Computed values

Compound; Space group; Functional; Shear modulus [GPa]; Young's modulus [GPa]
Hf₃CuC₂; P6₃/mmc; r2SCAN meta-GGA; 56; 152